We ran PET-MAD-S 1.6 (machine-learned potential) on CaCd3Zn2N2As2 [Pm, #6] (remark: doubtful: the cell and its end members may not have kept one structure) and found that its energy of mixing ΔE_mix (reference states: Ca2ZnNAs and Cd2ZnNAs, both in space group P21/m) is -28.11 meV per atom.